Computed values

* a-SiO2 (4.1 OH/nm²), reaction [C4H9O3P]H* + RuCp2 → [C4H9O3P]Ru(C5H5)* + CpH (RuCp2 = bis(cyclopentadienyl)ruthenium) at a full inhibitor layer of butylphosphonic acid (bound by BuPO3H2 + OH* → PC4H10O3* + H2O; 3.4 per nm²), 1.45 nm² cell, gas at 10 Pa: transition-state theory on HSE06-D3(BJ)//r2SCAN+rVV10 (remark: not checked against measurements; one patch of a glass that a learned potential made; the slab has a lower form; with estimated vibrations) Arrhenius activation energy referenced to the adsorbed state at 250 °C 2.77 eV, base-10 logarithm of the unimolecular rate constant from the adsorbed state in s⁻¹ at 250 °C -15.1, log kb (base 10, backward reaction, s⁻¹) at 250 °C 2.2, Arrhenius-form activation energy for release of the gaseous product from the surface at 250 °C 0.90 eV, log10[k_des(product) (s⁻¹)] at 250 °C 8.9, decadic logarithm of the reaction probability per incident molecule at 250 °C -24.8
* bare W(110), reaction [C4H10O3P]H* + MoCl5 → [C4H10O3P]MoCl4* + HCl at a full inhibitor layer of butylphosphonic acid (bound by BuPO3H2 → PC4H10O3* + ½ H2; 5.4 per nm²), 1.48 nm² cell, gas at 10 Pa: transition-state theory on optB88-vdW//r2SCAN+rVV10 (remark: not checked against measurements; each molecule is taken to wait as the bound ion; from a constrained structure, not a true saddle; the adsorbed precursor is ionized, so this holds only at about one per cell; with estimated vibrations) Arrhenius activation energy referenced to the adsorbed state at 400 °C 2.66 eV, base-10 logarithm of the unimolecular rate constant from the adsorbed state in s⁻¹ at 400 °C -8.5
* amorphous Si3N4 surface with 4.3 NH2 nm⁻² and 4.3 NH nm⁻², reaction N-H* + HfCl4 → N-HfCl3* + HCl at a full inhibitor layer of trichloro(propyl)silane (bound by Si(nPr)Cl3 + H* → SiC3H7Cl2* + HCl; 2.6 per nm²), 1.16 nm² cell, gas at 10 Pa: transition-state theory on ωB97M-V//r2SCAN+rVV10 (remark: not checked against measurements; an unconfirmed saddle; its edge-sharing tetrahedra may be unusually reactive; one patch of a glass that a learned potential made; the slab has a lower form; with estimated vibrations) Arrhenius activation energy referenced to the adsorbed state at 250 °C 2.08 eV, base-10 logarithm of the unimolecular rate constant from the adsorbed state in s⁻¹ at 250 °C -6.9, log kb (base 10, backward reaction, s⁻¹) at 250 °C 2.3, decadic logarithm of the reaction probability per incident molecule at 250 °C -18.2
* clean ruthenium (0001) surface, reaction [C5H6O2]H* + Ti(NMe2)4 → [C5H6O2]Ti(NMe2)3* + HNMe2 (Ti(NMe2)4 = tetrakis(dimethylamido)titanium) at a full inhibitor layer of acetylacetone (enol) (bound by Hacac → C5H7O2* + ½ H2; 2.5 per nm²), 1.57 nm² cell, gas at 10 Pa: transition-state theory on r2SCAN+rVV10 (remark: not checked against measurements; with estimated vibrations) Arrhenius activation energy referenced to the adsorbed state at 250 °C 0.38 eV, log10 of the first-order pre-exponential factor for reaction of the adsorbed species in s⁻¹ at 250 °C 8.1, base-10 logarithm of the unimolecular rate constant from the adsorbed state in s⁻¹ at 250 °C 4.4, log kb (base 10, backward reaction, s⁻¹) at 250 °C 8.5, decadic logarithm of the reaction probability per incident molecule at 250 °C -6.6
* a-Al2O3 (7.2 OH/nm²), reaction [C6H6N]* + W(CO)6 → [C6H6N]W(CO)5* + CO at a full inhibitor layer of aniline (bound by aniline + OH* → C6H6N* + H2O; 4.5 per nm²), 1.11 nm² cell, gas at 10 Pa: transition-state theory on rev-vdW-DF2//r2SCAN+rVV10 (remark: not checked against measurements; a structure isn't fully relaxed; from a constrained structure, not a true saddle; one patch of a glass that a learned potential made; the slab has a lower form; with estimated vibrations) Arrhenius activation energy referenced to the adsorbed state at 250 °C 5.04 eV, base-10 logarithm of the unimolecular rate constant from the adsorbed state in s⁻¹ at 250 °C -36.4, decadic logarithm of the reaction probability per incident molecule at 250 °C -51.1
* clean (100)-oriented TiN surface, reaction C6H6N* + H2 → aniline + H* at a full inhibitor layer of aniline (bound by aniline → C6H6N* + ½ H2; 4.5 per nm²), 1.78 nm² cell, gas at 10 Pa: transition-state theory on rev-vdW-DF2//r2SCAN+rVV10 (remark: r2SCAN+rVV10 missed its lab check on layers' densities and losses) Arrhenius activation energy referenced to the adsorbed state at 250 °C 0.43 eV, base-10 logarithm of the unimolecular rate constant from the adsorbed state in s⁻¹ at 250 °C 7.6, log kb (base 10, backward reaction, s⁻¹) at 250 °C 11.6, Arrhenius-form activation energy for release of the gaseous product from the surface at 250 °C 1.45 eV, log10[k_des(product) (s⁻¹)] at 250 °C 4.7, decadic logarithm of the reaction probability per incident molecule at 250 °C -13.1
* a-HfO2 (6.7 OH/nm²), reaction O-H* + HfCl4 → O-HfCl3* + HCl at a full inhibitor layer of acetic acid (bound by AcOH + OH* → C2H3O2* + H2O; 6.7 per nm²), less one molecule per cell,, 1.19 nm² cell, gas at 10 Pa: transition-state theory on ωB97M-V//r2SCAN+rVV10 (remark: not checked against measurements; from a constrained structure, not a true saddle; one patch of a glass that a learned potential made; with estimated vibrations) Arrhenius activation energy referenced to the adsorbed state at 250 °C 1.35 eV, base-10 logarithm of the unimolecular rate constant from the adsorbed state in s⁻¹ at 250 °C 0.1, decadic logarithm of the reaction probability per incident molecule at 250 °C -0.9
* bare Cu(111), reaction HfCp(NMe2)3 → C11H22HfN3* + H* (by C-H scission; HfCp(NMe2)3 = (cyclopentadienyl)tris(dimethylamido)hafnium) at a full inhibitor layer of 1,2,4-triazole (bound by triazole → C2H2N3* + ½ H2; 5.4 per nm²), 1.48 nm² cell, gas at 10 Pa: transition-state theory on rev-vdW-DF2//r2SCAN+rVV10 (remark: not checked against measurements; an unconfirmed saddle; the inhibitors move aside, over an unknown barrier; with estimated vibrations) Arrhenius activation energy referenced to the adsorbed state at 250 °C 1.40 eV, base-10 logarithm of the unimolecular rate constant from the adsorbed state in s⁻¹ at 250 °C -0.4, log kb (base 10, backward reaction, s⁻¹) at 250 °C -1.6, decadic logarithm of the reaction probability per incident molecule at 250 °C -7.9